Computed values

decomposition of surface-bound cyclo[C(C(CH2)2)CH(O)CHC(C)CHCH] to adsorbed cyclo[C(C(CH)(CH2))CH(O)CHC(C)CHCH] and adsorbed H over Ru(0001) / RPBE//rev-vdW-DF2 (remark: not checked against measurements) / reaction energy at infinite separation of the adsorbed species 0.30 eV
4H-silicon carbide (space group P6_3mc), O_{i}-B_{C} pair, 4H polytype, charge -1, Cs symmetry, local vibrational mode: the highest of 2, shared by the defect's O and B / DFT (r2SCAN) / isotopic shift Δν in the harmonic approximation (¹⁰B relative to ¹¹B at the B atom of the defect) 17.9 cm⁻¹ / harmonic wavenumber shift Δν on substituting ¹⁸O for ¹⁶O at the defect's oxygen site -43.9 cm⁻¹ / isotopic shift Δν in the harmonic approximation (³⁰Si relative to ²⁸Si at a site 1.58 Å from the O of the defect) -2.8 cm⁻¹
clean W(110), reaction toluidine → C7H8N* + H* (by N-H scission; toluidine = p-toluidine), simulation cell cross-section 1.13 nm² / rev-vdW-DF2//r²SCAN+rVV10 (remark: not checked against measurements) / reaction energy from the separated reactants to the adsorbed products, with the surface annealed -3.51 eV
osmium (space group P6_3/mmc), Ru_{Os} / RPBE on r²SCAN geometries (remark: not checked against measurements) / E_sol(Ru) vs. bulk Ru -0.03 eV
gas-phase elimination of the NH2⁻ anion from GeCl2(NH2)2⁻ to leave GeCl2(NH2) / ωB97M-V//ωB97X-D3(BJ) (remark: not checked against measurements) / ΔE of dissociation at 0 K 3.88 eV
gaseous [Mg(iPr)2]2 / PBE0-D3(BJ) / smallest Mg-C interatomic distance, central atom to ligand 2.113 Å / largest Mg-C separation between central Mg and a ligand C 2.274 Å / IAO atomic charge at the Mg centre 1.43 e / Bader charge of the central Mg atom 1.61 e / d(M···M), M = central atom 2.663 Å
P substituting for W at the coincidence interface of tetragonal WSi2(110) with Si-terminated 3C-SiC(111), most stable site, one solute atom per 0.71 nm², matched at 4:9 surface cells, rotated by 0.2°, SiC strained by -1.7% and -2.5% / DFT (r2SCAN) (remark: an idealized interface, with no sites tried inside the SiC) / closest P-Si separation at the solute atom 2.21 Å / closest P-C separation at the solute atom 2.93 Å / net Bader charge of the P solute -1.67 e / P solute Voronoi volume 15.2 Å³
exchange reaction IrF6(g) + Si2H6(g) → IrHF5(g) + SiH3SiH2F(g) / PW6B95-D3(BJ)//ωB97X-D3(BJ) (remark: not checked against measurements; strong spin-orbit coupling is left out) / enthalpy change of the reaction at 298 K -127.5 kJ/mol
amorphous In-Ga-Zn oxide (In:Ga:Zn = 4:1:1), H atom (neighbours Ga at 1.58 Å (which has 3 O); nearest O at 2.65 and 2.72 Å) at an O vacancy holding one H (charge +1; as H on metal; the missing O was bonded to 1 In and 2 Ga; nearest metals Ga at 1.8 Å, In at 2.3 Å, Ga at 2.7 Å, In at 3.6 Å and In at 3.6 Å) / HSE06 on r²SCAN geometries (remark: such values missed their lab check, which had only other elements; a learned potential made the glass) / ²H C_Q 0.070 MHz / EFG tensor asymmetry 0.12
AlCl3 on an amorphous Ta2O5 film surface with [OH] = 4.7 nm⁻², molecular adsorbate, areal density 0.79 nm⁻² / HSE06-D3//r²SCAN+rVV10 (remark: not checked against measurements; partly dissociated, with a bond stretched by over 18%; one small patch, and a learned potential made the glass; the surface is metastable, as it has a lower form) / adsorption energy using one-half the total energy of free Al2Cl6 as the zero -2.09 eV
OH on Se's site in free-standing monolayer 1T-HfSe2 / r²SCAN+rVV10 (remark: depends on the cell's size; not checked against measurements) / formation energy when neutral (from O2 gas, H2 gas and solid Se) -1.89 eV
HI adsorbed on TiN(111), with a full layer of NH in the places of the next N, coverage 1.08 per nm², intact / vdW-DF2 (remark: not checked against measurements; an idealized termination; at best metastable, as a reacted form is lower in r2SCAN+rVV10) / adsorption energy (negative if bound) -0.25 eV